Computed values

B19 WIr (Pmma) was studied in r2SCAN, where its calculated band gap with spin-orbit coupling equals 0.00 eV.

Within r2SCAN, tetragonal tin monophosphide is found to have a calculated band gap with spin-orbit coupling of 0.00 eV.